First-principles data

GGA-PBEsol predicts that dihafnium silicide (Hf<sub>2</sub>Si) (I4/mcm) (remark: not checked against measurements) has a Schottky formation energy per f.u. (isolated vacancies) of 10.61 eV, an energy to form two complementary antisites, unbound and far apart of 6.03 eV, a Hf Frenkel defect formation energy per pair, non-interacting limit of 11.02 eV and a Si Frenkel defect formation energy per pair, non-interacting limit of 7.09 eV.
RPBE gives IrAl (Pm-3m) (remark: not checked against measurements; pairs of vacancies form at almost no cost in this crystal) a Schottky formation energy per f.u. (isolated vacancies) of -0.05 eV, an energy to form two complementary antisites, unbound and far apart of 5.47 eV, an Ir Frenkel defect formation energy per pair, non-interacting limit of 7.20 eV and an Al Frenkel defect formation energy per pair, non-interacting limit of 7.91 eV.